Computed values

A Cl atom (in Cl3Ta; bonded to Ta, and to Co and Si of the surface) of reacted TaCl5 (split into Cl3Ta (on Co and Si), Cl (on Si) and Cl (on Co and Si)) on bare CoSi2(111), ending in a Si-Co-Si trilayer (coverage 0.91 per nm²) was studied in RPBE ΔSCF on r2SCAN+rVV10 geometries (remark: its lab check passed, but had no case like this; other products may be lower), where its Cl 2p3/2 core-level binding energy relative to E_F (calibrated against one experimental peak) equals 199.39 eV.

Within r²SCAN, an O atom (bonded to 1 In, 1 Ga and 1 Zn at 1.84 to 2.08 Å) in a-InGaZnO4 (cooling rate 270 K/ps) (defect-free, quenched sample 8) (remark: such values missed their lab check; a learned potential made the glass) is found to have a C_Q (e²qQ/h) of ¹⁷O of 4.32 MHz and an asymmetry parameter of the nuclear quadrupole interaction of 0.75.

The reaction HfCp(NMe2)3 → Hf(C5H5)(NMe2)2* + NMe2* (HfCp(NMe2)3 = (cyclopentadienyl)tris(dimethylamido)hafnium) at a full inhibitor layer of butylamine (bound by BuNH2 → C4H10N* + ½ H2; 6.1 per nm²), less one molecule per cell, on bare W(110) (1.48 nm² cell) was studied in r2SCAN+rVV10 (remark: not checked against measurements; from a constrained structure, not a true saddle), where its apparent activation energy relative to the separated reactants equals 6.89 eV, its activation barrier from the adsorbed state equals 7.63 eV and its change in transition-state energy due to the inhibitor (inhibited − uninhibited, most favorable site on each) equals 9.85 eV.

A self-supporting film (orientation (10-10), thickness 0.71 nm) of Os (osmium) in #194 (6 atomic layers, both faces Os-terminated and cut 0.79 Å above the next layer) was studied in r²SCAN (remark: magnetic here, unlike the bulk, perhaps spuriously), where its relaxed interlayer spacing d_1,2 (layers numbered from the top) equals 0.635 angstrom, its relaxed interlayer spacing d_2,3 (layers numbered from the top) equals 1.632 angstrom and its relaxed interlayer spacing d_3,4 (layers numbered from the top) equals 0.723 angstrom.

The solute Cd on the (111) surface of Pd in Fm-3m (unreconstructed, with the A step (close-packed, with a square microfacet), on the vicinal (557) surface with terraces 13.4 Å wide, one Cd per 8.2 Å of step, relative to Cd in place of a top-layer Pd atom in the terrace's middle) was studied in GGA-PBEsol (remark: not checked against measurements), where its site energy for substitution of a step-edge Pd atom equals -0.12 eV, its substitutional site energy at a surface-layer Pd position at the step bottom equals 0.13 eV, its energy of the adatom site at the step, with the extra Pd atom at its bulk chemical potential equals 0.05 eV and its site energy of the solute adsorbed on the terrace, with a bulk reservoir for the extra palladium atom equals 0.79 eV.

Within RPBE//rev-vdW-DF2, N(CH3)3(ads) → CH3N(CH2)CH3(ads) + H(ads) on NiAl(110) with mixed Al/Ni termination (remark: not checked against measurements) is found to have a reaction energy at infinite separation of the adsorbed species of 0.74 eV.

Cleavage along the (111) plane of Au (gold) in #225 (cut between atomic planes 2.38 Å apart) was studied in PBEsol on rescaled r2SCAN geometries (remark: not checked against measurements), where its ideal work of separation to form two surfaces relaxed with (1×1) periodicity equals 1.98 J m-2, its rigid decohesion energy (sum over both surfaces, no relaxation) equals 1.985 J m-2 and its maximum traction under rigid separation (estimated at the r2SCAN peak-traction opening) equals 15.5 GPa.

SiMe3(OH) adsorbed on bare Cu(111) (coverage 1.14 per nm², intact) was studied in r2SCAN+rVV10, where its shortest adsorbate–surface O–Cu distance equals 2.16 angstrom and its largest-magnitude change in Si-O bond length on adsorption (signed) equals 0.035 angstrom.